Computed values

formula; case; functional; remark; result
amorphous indium zinc oxide (2:1 In:Zn) with one O replaced by Cl; at an O site originally bonded to In at 2.10 Å, In at 2.18 Å, In at 2.26 Å, In at 2.26 Å; HSE06; "a learned potential made the glass; not checked against measurements; one site in one model; the ion has left its site, so it's more like an interstitial near a neutral vacancy"; charge-state transition level (+/−) under the CBM -0.98 eV
O interstitial in an amorphous In-Zn mixed oxide (In:Zn = 1:1 by moles of metal); at a site where it rests at charge 0 as a peroxide ion, with O bonded to Zn at 2.02 Å, In at 2.24 Å, and O bonded to In at 2.19 Å, In at 2.32 Å; r2SCAN; "a learned potential made the glass; not checked against measurements, and a related check on crystals missed; the RPA puts such levels lower in energy; one site in one model; includes a lasting rearrangement of the glass"; charge-state transition level (0/2−) under the CBM 0.23 eV